Computed values

When ordered SnS0.5Se0.5 (Cm, monoclinic) is calculated with HSE06 hybrid DFT (remark: doubtful: it includes the strain energy of another functional's geometry), the energy relative to the Pmn21 ordering is 0.039 meV/atom.